Crystal & System & Functional & Result \\
\hline
gaseous CH2FO⁺ & singlet, rearranged, cation of: fluoromethoxy radical & ωB97X-D3(BJ) & d(C–F) 1.260 Å; distance between the closest pair of carbon and hydrogen atoms 1.093 Å; d(C–O) 1.244 Å \\
gaseous CFBr2⁻ & singlet, anion of: dibromofluoromethyl radical & ωB97X-D3(BJ) & d(C–F) 1.358 Å; distance from central C to ligand Br 2.128 Å; θ_Br-C-Br 102 degrees; ∠Br–C–F 102 degrees \\
gaseous CF2BrI⁻ & doublet, anion of: bromodifluoroiodomethane & ωB97X-D3(BJ) & distance from central C to ligand F 1.345 Å; d(C–Br) 2.032 Å; d(C–I) 2.719 Å; ∠Br–C–F 107 degrees; ∠Br–C–I 121 degrees; θ_F-C-F 106 degrees \\
gaseous CFBrI⁺ & singlet, cation of: bromofluoroiodomethyl radical & ωB97X-D3(BJ) & d(C–F) 1.273 Å; d(C–Br) 1.794 Å; d(C–I) 1.994 Å; ∠Br–C–F 117 degrees; ∠Br–C–I 125 degrees; ∠F–C–I 118 degrees \\